[ωB97M-V/SMD//B3LYP-D4] aqueous cleavage of the Si-N bond of Si(NH2)2-NH in the ring Si(NH2)2NH(SiH2NH) (a cluster model of silicon nitride) by HF with H3O⁺, 3 further explicit waters, etchant at 1 mol/L, its parts already together, associative path (remark: this method missed its lab check; ωB97M-V's Si-N barriers are far below those from measured etch rates): Gibbs energy barrier at 25 °C (largest rise from the reactants or any minimum reached first) = 12.7 kJ/mol, log10 of the Eyring rate per bond in s⁻¹ (25 °C, 1 mol/L of preassociated etchant) = 10.6
[LDA on r²SCAN+rVV10 geometries] unsupported (111) nanosheet comprising 5 cationic layers of m-HfO2 (P21/c), with 1 × (O added as a peroxide) on each face per 49 Å² cell (remark: not checked against measurements): surface energy (mean of both faces, relative to the crystal and free O2 at 0 K) = 1.61 J/m2, energy relative to the bulk monoclinic (P21/c) phase and free O2 at 0 K = 487.6 meV per cation, energy change from the bare film (per O added as a peroxide, taking up O2, negative if favorable) = -0.110 eV, magnitude of the difference between its faces' vacuum levels = 0.00 eV
[DFT (LDA)] monoclinic (P21/c) Hf0.5Zr0.5O2 with Gd on 6.25% and Ce on 3.12% of cation sites and compensating vacancies on 1.56% of O sites, stress-free, one quasi-random Zr15Hf14Gd2CeO63 cell (remark: not checked against measurements): mean optical permittivity = 5.14
[B3LYP-D4/C-PCM] first transition state in the aqueous cleavage of the Sn-O bond of Sn(OH)3-OIn(OH)2(H2O) (a cluster model of an oxide of In, Ga, Zn or Sn, such as IGZO or ITO) by F⁻, 3 further explicit waters, etchant at 1 mol/L, a path on which the metal first binds the new group; at this point: Sn-F forms: Sn-O distance (bond to the leaving group) = 2.146 Å, magnitude of the imaginary frequency = 112 cm-1, Sn-F distance (forming bond) = 2.822 Å, angle between the forming bond and the bond to the leaving group = 62 degrees
[PBEsol on HSE06 geometries] wurtzite AlN in P63mc, O on N's site, charge 0, spin 1/2, about Cs symmetry, nucleus: Al with 1 O at 1.85 Å and 3 N at 1.86 to 1.89 Å, 3.21 Å from the atom with the most spin (remark: this charge is never the stable one): quadrupole coupling eQVzz/h of ²⁷Al = 8.49 MHz, net spin on the atom (in its Voronoi cell) = 0.013 electrons
[DFT (r2SCAN)] SiC in F-43m, no. 216, tellurium at a substitutional silicon site at the extrinsic stacking fault on the (111) plane, charge 0 (remark: not checked against measurements; the charge may not stay on the guest; a lower structure may be missing): segregation energy (on the site nearest the fault plane, negative if bound) = 0.531 eV, segregation energy (on the lowest site near the fault, negative if bound) = 0.415 eV, change in the fault energy per 1% of sites (estimated for a dilute random solution) = 40.1 mJ/m²
[transition-state theory with Eckart tunneling on CCSD(T)//ωB97X-D3(BJ)] gas-phase proton-transfer reaction ZrF4 + HCOOH → Zr(HCOO)F3 + HF (remark: the same calculation in ωB97M-V missed its lab check on rates; overstated, as the saddle lies below the reactants; its basis overbinds saddles with such heavy atoms, so the barrier is probably too low): log10 of the rate constant in cm³ molecule⁻¹ s⁻¹ (100 °C, high-pressure limit) = -12.0, log10 of the rate constant in cm³ molecule⁻¹ s⁻¹ (200 °C, high-pressure limit) = -12.4, log10 of the rate constant in cm³ molecule⁻¹ s⁻¹ (300 °C, high-pressure limit) = -12.7, log10 of the rate constant in cm³ molecule⁻¹ s⁻¹ (400 °C, high-pressure limit) = -12.8
[transition-state theory on r²SCAN+rVV10] amorphous Si3N4 with 4.3 F and 4.3 NH per nm², tetrakis(dimethylamido)hafnium adsorbed, 1.16 nm² cell (remark: not checked against measurements; one patch of a glass that a learned potential made; the slab has a lower form): Arrhenius activation energy of molecular desorption (250 °C) = 1.24 eV, log10 of the prefactor of molecular desorption in s⁻¹ (250 °C) = 21.9, log10 of the rate constant of molecular desorption in s⁻¹ (150 °C) = 7.1, log10 of the rate constant of molecular desorption in s⁻¹ (250 °C) = 10.0, log10 of the rate constant of molecular desorption in s⁻¹ (350 °C) = 11.9
[hybrid DFT (HSE06)] alpha-Al2O3 in R-3c, Br on O's site, net spin 0 μB at charge +1 and 1 μB at charge 0 (remark: one charge is never the lowest (negative U); such energies were too low in their lab check): vertical photoionization energy (electron release from charge 0) = 3.20 eV, vertical emission energy if radiative (hole capture at charge 0) = 4.92 eV
[hybrid DFT (HSE06)] an As vacancy near the interface of Al2O3 on cation-terminated In0.5Ga0.5As(001), 1.9 Å into the In0.5Ga0.5As from interface 2, the lower cation-terminated (001) face of In0.5Ga0.5As against Al2O3, at a site bonded to 2 Ga + 2 In (remark: one site in one model; one charge is only metastable; includes a wider rearrangement of the stack; this method missed its lab check): transition level above valence band of amorphous Al2O3 (+1/-1) = 2.66 eV, transition level below conduction band of amorphous Al2O3 (+1/-1) = 2.78 eV, transition level above valence band of In0.5Ga0.5As (0/-1) = 0.65 eV, transition level below conduction band of In0.5Ga0.5As (0/-1) = -0.14 eV, transition level above valence band of amorphous Al2O3 (0/-1) = 2.57 eV, transition level below conduction band of amorphous Al2O3 (0/-1) = 2.86 eV
[HSE06-D3(BJ)//r²SCAN+rVV10] H-terminated Si(100)-(2×1), one H per surface dimer atom, reaction Si-H* + Ru(C6H6)(chd) → Si-Ru(chd)(C6H6·H)* (Ru(C6H6)(chd) = (benzene)(1,3-cyclohexadiene)ruthenium), 1.18 nm² cell (remark: not checked against measurements): reaction energy (from the separated reactants to the adsorbed products) = -0.80 eV
[rev-vdW-DF2//r²SCAN+rVV10] WF6 on Ge(100)-(2×1) with each dimer atom capped by a single Cl, coverage 0.78 per nm², intact (remark: not checked against measurements): adsorption energy (negative if bound) = -0.18 eV
[rev-vdW-DF2] CH2CCH2 on the (111) surface of molybdenum (remark: this method missed its lab check on binding energies): harmonic free energy of adsorption at 10 Pa (200 °C) = -1.37 eV, harmonic free energy of adsorption at 10 Pa (300 °C) = -1.10 eV, harmonic free energy of adsorption at 10 Pa (400 °C) = -0.84 eV
[r²SCAN-D4//ωB97X-D3(BJ)] gaseous Ta(NtBu)(NEtMe), name: (tert-butylimido)(ethylmethylamido)tantalum (remark: not checked against measurements): vertical ionization energy = 5.84 eV, adiabatic ionization energy (the cation is rearranged) = 5.55 eV, vertical electron affinity = 0.44 eV, adiabatic electron affinity = 0.64 eV, anion vertical detachment energy = 1.02 eV
[PBE0-D3(BJ)/SMD//B3LYP-D4 with no outer waters] aqueous conversion of [Si(C6H4NO2)(OH)4]⁻ (octahedral, singlet, ligand bound by 1 carboxyl O and 1 ring N) to [SiO(C6H4NO2)(OH)2]⁻ (tetrahedral, singlet, ligand bound by 1 carboxyl O), balanced by liquid water; ligand, in any protonation state: picolinate (remark: not checked against measurements): standard Gibbs energy change at 25 °C = 2.7 kJ/mol
[ωB97X-D3(BJ)] bimolecular gas-phase exchange SnCl4 + Al(CH3)3 → Sn(CH3)Cl3 + Al(CH3)2Cl: activation entropy at 298 K and 1 bar (from separated reactants, singlet path) = -176.1 J/(mol K), zero-point contribution to the activation enthalpy (from separated reactants, singlet path) = 6.8 kJ/mol
[DFT-PBEsol] Al3Zr in I4/mmm, randomly placed Al vacancies, D023 structure, 12.0 per 100 lattice sites, or 16% of the Al sites (remark: a cell changed shape, which a film might not allow; not fully relaxed): root-mean-square displacement of the atoms from their lattice sites = 0.16 Å, largest principal strain against the perfect crystal at equal volume (in any cell, uncertain by up to 2 points) = 3.2 %
[r²SCAN+rVV10] amorphous hydrogenated silicon carbonitride (a-SiCN:H) containing 39 at.% hydrogen (Si36N22C28H54 model), reaction Si-H + HCl → Si-Cl + H2 of one molecule with one Si-H bond, at one 1.49 Å bond picked as typical, with the attacked Si bonded to 2 H and 2 C, and the leaving H to 1 Si, with the molecule beside it, before it reacts (remark: the glass is a bond-switching model): distance from the attacked Si to the leaving H = 1.49 Å, distance from the attacked Si to the molecule's Cl = 4.02 Å, distance from the molecule's Cl to the transferred H = 1.37 Å, distance from the leaving H to the transferred H = 4.21 Å
[LAK on r²SCAN geometries] amorphous ternary oxide containing gallium and zinc in a mole ratio of 1 to 1, Ga atom (bonded to 4 O; 3.36 Å from the defect) at an O vacancy holding one H (charge +1; as H on metal; the missing O was bonded to 1 Ga and 3 Zn; nearest metals Zn at 1.7 Å, Zn at 1.8 Å, Zn at 2.6 Å, Ga at 3.2 Å and Ga at 3.2 Å) (remark: such values missed their lab check; a learned potential made the glass; includes a lasting rearrangement of the glass; the sign means little, as η is near 1): quadrupole coupling C_Q of ⁷¹Ga = -27.5 MHz
[r²SCAN-D4//PBE0-D3(BJ)] the gas-phase reaction CoCp(CO)(N2) → CoCp(CO) + N2 (remark: this method missed its lab check; a ground state's spin is unsure): bond dissociation enthalpy at 298 K = 78.2 kJ/mol
[ωB97M-V/SMD//B3LYP-D4 with no outer waters] [Pd(NH2OH)(OH)(H2O)2]⁺ cation in water, square planar, singlet, ligand bound by 1 amine N, protonated at O on N; ligand, in any protonation state: hydroxylamine: Wiberg bond order from Pd to the ligand's amine N = 0.46, Wiberg bond order from Pd to hydroxide = 0.51, Wiberg bond order from Pd to water = 0.24
[r²SCAN+rVV10] bare platinum(111), reaction [C2H4O]H* + MoO2Cl2 → [C2H4O]MoO2Cl* + HCl at a full inhibitor layer of ethanol (bound by EtOH → C2H5O* + ½ H2; 4.2 per nm²), 1.67 nm² cell (remark: an unconfirmed saddle; the reference layer relaxed to a lower form): reacting H-Cl distance at the transition state = 1.43 Å, reacting Mo-O distance at the transition state = 2.01 Å, reacting O-H distance at the transition state = 1.37 Å, reacting Mo-Cl distance at the transition state = 2.93 Å
[one-shot HSE06 on r²SCAN+rVV10 orbitals and geometries] a free-standing (100) film of 12 cation layers cut from monoclinic (P21/c) Hf0.5Zr0.5O2, Hf and Zr in alternate planes, bare (remark: not checked against measurements): surface energy (mean of both faces) = 1.72 J/m2, energy relative to the bulk monoclinic (P21/c) phase = 244.9 meV per cation
[DFT (r2SCAN)] TiAlN2 in I4_1/amd, no. 141, V_N–O complex, O next to 3 Al and 3 Ti: shortest O-Al distance = 1.97 Å, shortest O-Ti distance = 2.16 Å, distance of O from the nearest ideal N site (a vacated one) = 0.04 Å
[optB88-vdW//rev-vdW-DF2] cyclo[C(O)CHCHCHCHCHCHCH](ads) + O(ads) → cyclo[C(O)CCHCHCHCHCHCH](ads) + OH(ads) on Cu(111) (remark: the same calculation in rev-vdW-DF2 missed its lab check): activation barrier from the separately adsorbed reactants = 1.13 eV
[r²SCAN+rVV10] calcium-doped ZrO2 in the polar Pca2_1 phase, Ca on 3.12% of cation sites with compensating V_O on 1.56% of O sites, (111) film at -3% biaxial strain, one quasi-random Zr31CaO63 cell: mean Bader charge of Ca = 1.57 e, mean Bader charge of Zr = 2.68 e, mean Bader charge of O = -1.34 e
[DFT (r2SCAN)] amorphous In-Zn oxide (In:Zn = 1:1), O atom (bonded to 4 In; 3.77 Å from the defect) at an O vacancy (charge +2; the missing O was bonded to 3 In and 1 Zn; nearest metals Zn at 2.1 Å, In at 2.4 Å, In at 2.6 Å, In at 2.7 Å and Zn at 2.8 Å) (remark: such values missed their lab check; a learned potential made the glass): quadrupole coupling C_Q of ¹⁷O = 1.97 MHz, field-gradient asymmetry η = 0.64
[TASK on r²SCAN geometries] BP in F-43m, no. 216, (110) APB with an in-plane rigid-body translation, repeated every 30 Å (remark: not checked against measurements): calculated band gap narrowing = 0.204 eV, valence band edge relative to the perfect crystal's = 0.156 eV, conduction band edge relative to the perfect crystal's = -0.048 eV
[harmonic transition-state theory on rev-vdW-DF2] conversion of the ring substituent C(C)(CH3) to C(C)(CH2) in adsorbed cyclo[C(C(C)(CH3))CHCHC(CH2)CHCH] by O*, with formation of OH*, on Ru(0001) (remark: this method missed its lab check on barriers; the barrier may be too low, as DFT didn't follow the whole path): log10 of the forward rate constant in s⁻¹ (200 °C, per site at unit coverages) = -2.1, log10 of the forward rate constant in s⁻¹ (300 °C, per site at unit coverages) = 0.5, log10 of the forward rate constant in s⁻¹ (400 °C, per site at unit coverages) = 2.4, log10 of the backward rate constant in s⁻¹ (300 °C, per site at unit coverages) = 7.1
[ωB97M-V/SMD//B3LYP-D4] aqueous-phase Si–H bond breaking induced by OH⁻ in the SiH(GeH3)2–H cluster representing SiGe, 3 further explicit waters, etchant at 1 mol/L, associative path (remark: this method missed its lab check): electronic energy of the reactant complex relative to the separated reactants = -21.8 kJ/mol, electronic energy of the first transition state relative to the separated reactants (Si-O forms) = -14.1 kJ/mol, electronic energy of the first intermediate relative to the separated reactants (adduct) = -40.2 kJ/mol, electronic energy of the second transition state relative to the separated reactants (Si-H breaks) = 8.5 kJ/mol, electronic energy of the second intermediate relative to the separated reactants (with the bond broken and a new group on the center) = 0.7 kJ/mol, electronic energy of the third transition state relative to the separated reactants (H transfer) = 6.8 kJ/mol
[ωB97M-V/SMD//B3LYP-D4] aqueous cleavage of the Ge-O bond of Ge(GeH3)3-OH (a cluster model of germanium) by HF2⁻, 3 further explicit waters, etchant at 1 mol/L, associative path (remark: this method missed its lab check; the change with temperature is unreliable): Gibbs energy barrier at 80 °C (largest rise from the reactants or any minimum reached first) = 65.8 kJ/mol, log10 of the Eyring rate per bond in s⁻¹ (80 °C, 1 mol/L of etchant) = 3.1
[DFT (r2SCAN)] amorphous In-Zn oxide (In:Zn = 1:5), O atom (bonded to 1 In and 3 Zn; 1.83 Å from the defect) at interstitial H (charge -1; as a hydroxyl; nearest metals Zn at 2.3 Å, Zn at 2.4 Å, Zn at 2.4 Å, Zn at 2.5 Å and In at 2.8 Å) (remark: such values missed their lab check; a learned potential made the glass; it may ionize in a larger cell; metals trap two of the electrons, and in HSE06 such forms are almost never as stable as charge +1): quadrupole coupling C_Q of ¹⁷O = 1.82 MHz, field-gradient asymmetry η = 0.68